DFT results

With r2SCAN+U shifted to the HSE06 gap, we obtain for Mn₃TeO₈ in #1 a refractive index at 589 nm for light polarized at 31° to a of 2.45, a principal index of refraction at λ = 589 nm with vibration direction 14° from c of 2.59 and a 589 nm refractive index along an indicatrix axis inclined at 32° to b of 2.75.